Simulation summary

Within DFT (r2SCAN), the boron recoil atom in boron nitride (BN) (hexagonal BN structure, bonded to 3 N, 192-atom cell at 0 K, at r2SCAN+rVV10's lattice, kicked along [-0.46 -0.54 1 -0.4], 46° from pointing at a bonded neighbour, on a line that passes 1.0 Å from the N atom 1.0 Å ahead, one trajectory after a recoil of 24.8 eV) (remark: not checked against measurements) is found to have a trajectory's peak potential energy above that of the defect-free crystal of 20.85 eV.
Within DFT (r2SCAN), the aluminum recoil atom in aluminium antimonide (AlSb) in F$\bar{4}$3m (bonded to 4 Sb, 144-atom cell at 0 K, kicked along [0.34 0.92 -1], 49° from pointing at a bonded neighbour, on a line that passes 1.1 Å from the Al atom 4.2 Å ahead, one trajectory after a recoil of 7.57 eV) (remark: not checked against measurements) is found to have a trajectory's peak potential energy above that of the defect-free crystal of 6.61 eV.